Calculated properties

Ba2LaFe3O9 (P-3m1), (10-11) surface, ending in half a plane of FeO2 over Ba and, on the other side, ending in half a plane of FeO2 over LaO, FeO2 and BaO | r2SCAN | average isotropic surface stress (positive = tensile): -0.5 N/m
BiCdS$_{2}$Br (C2/m, no. 12), missing bromine atom, growth conditions giving the lowest defect formation energy | r2SCAN with HSE06 band edges (remark: further charges may be stable) | formation energy with the Fermi level at midgap: 0.38 eV